Simulation summary

Calculations on gallium replacing zirconium paired with titanium replacing zirconium (GaZr–TiZr) in baddeleyite (ZrO2) (charge 0, spin 1/2, about C1 symmetry, nucleus: Zr with 7 O at 2.05 to 2.23 Å, 2.15 Å from the atom with the most spin) with PBEsol on HSE06 geometries (remark: not checked against measurements; a lower, rearranged state exists) yield a quadrupole coupling eQVzz/h of ⁹¹Zr of -29.6 MHz.